{"compound": "(100) surface of α-PbO2-type (Pbcn) GeO2", "system": "Δμ(H2O) of -1.5 eV w.r.t. an isolated water molecule at 0 K, minimum-energy termination located", "method": "r2SCAN+rVV10", "remark": "this method missed its lab check", "specific surface energy [J/m2]": 1.64}